Simulation summary

At the PET-MAD-S 1.6 (machine-learned potential) level, a P_Si center (next to 3 Ge and 1 Si) in Ge7Si3 in Cm, No. 8 (1 in 9) shows a ΔE_sub of 0.34 eV.